Y2Ni2Se(10-11) surface (#166), 13.4 Å thick film / r2SCAN+rVV10 / magnetization M: 0.08 μB/atom
Sr4Mn3ReSi4 (#121) / N12 / magnetization M: 0.51 μB/atom
TaW3S4Se4 (#6), niobium on the tungsten site (site 3 of 3), substitution level 1/6 / PET-OMAD-S (machine-learned potential) (remark: doubtful: it includes the strain energy of another functional's geometry) / substitutional energy: -1.01 eV
Ti3MoSi4 (#47) / DFT (r2SCAN) / a: 3.512 Å / b lattice parameter: 4.369 Å / cell length c: 7.505 Å
MgHf2In3 (Cmmm), Al substituting for Mg, 1 in 6 / DFT (r2SCAN) / substitutional energy: 0.16 eV
TiW2 (#139), neutral titanium vacancy, supercell size: 27 atoms, chemical potential limit: W-rich / DFT (r2SCAN) / E_f: 4.42 eV
TaWMoP3 (P-6m2), Zr substituting for Ta (site 1 of 2), 1 in 6 / DFT (r2SCAN) / a: 3.264 Å / cell length c: 19.50 Å / mean distance between the dopant and its 6 nearest neighbours: 2.585 Å / relative change in mean atomic volume: 0.893 %
TiCo2NiSi2 (#11), neutral nickel vacancy, 24 atoms per supercell, pure elements as reference / hybrid DFT (HSE06) (remark: doubtful: it includes the strain energy of another functional's geometry) / E_f: 1.69 eV
Ti2VSn2S10 (#12), two-dimensional crystal, 2-layer stack / HSEsol / magnetization M: 0.07 μB/atom
SrCoSeO6(11-20) surface (#149), 7.3 Å thick film / HISS / maximum atom-resolved spin moment: 1.858 μ_B
CdZn3S2Te2 (#6), neutral antisite zinc on the sulfur sublattice (next to 1 Cd and 3 Zn), 32 atoms per supercell, pure elements as reference / r2SCAN+SOC / E_f: 4.06 eV
CoFCl (#11) / DFT-LDA / magnetization M: 1.00 μB/atom
MgCd2HgS4 (#6), neutral magnesium vacancy, 32 atoms per supercell, pure elements as reference / r2SCAN+SOC (remark: doubtful: it includes the strain energy of another functional's geometry) / E_f: 6.22 eV
ZrNi4Ga (#216), neutral antisite gallium on the zirconium sublattice, 24 atoms per supercell, pure elements as reference / r2SCAN+SOC / E_f: 1.82 eV
CdI2-type CaI2, two-dimensional crystal, 1L nanosheet / HSE12 / calculated minimum direct energy gap: 5.941 eV
CaCo2As2 (I4/mmm), (101) surface, 11.0 Å film / vdW-DF-cx / magnetization M: 0.04 μB/atom